DFT results

Crystal & Space group & Case & Theory & Remark & Result \\
\hline
Nb3MoRu2 & - & (010)-oriented slab, ≈13-Å-thick layer, film plane {110} in the underlying cubic frame & HISS & - & work function Φ 4.58 eV \\
Zr3RuO & Cmcm, no. 63 & - & HSE12 & - & calculated bandgap energy 0.00 eV \\
SrPdPO5 & C2/c, no. 15 & Ir_Pd, 1 of 4 replaced & GGA-PBEsol & - & DOS within ~0.4 eV of E_F 0.115 states/eV per atom; spin polarization near E_F 1.27 % \\
H2CuFe2As2O10 & P-1 & Sb substituting for As, 1 in 4 & GGA-PBEsol & not the ground state; doubtful & calculated width of the largest electronic gap close to E_F 0.451 eV; calculated HOMO-LUMO gap 0.451 eV \\
ilmenite-type ZnSnO3 & R-3 & Co substituting for Zn, 25% Co & mBJ & - & net magnetic moment of the simulation cell (spin only) 3 μ_B; maximum spin magnetic moment on a single atom 2.800 μ_B \\
YPd5Al2 & I4/mmm & (100) surface, 10.2 Å film & HSE06 & - & calculated bandgap energy 0.00 eV \\
GaAl5N3As3 & P1 & neutral N vacancy (site 1 of 3), 24-atom cell, from the pure elements & HSE06 & doubtful: it includes the strain energy of another functional's geometry & formation energy E_f 2.53 eV \\
FePd3 & R-3m, no. 166 & (11-20) surface plane, 8.2 Å slab & HSE06 & doubtful: the cells may be in different spin or electronic states, so their differences needn't come from the stated change & DOS within ~0.2 eV of E_F 0.324 states/eV per atom; spin polarization near E_F -32.22 %; maximum spin magnetic moment on a single atom 3.490 μ_B \\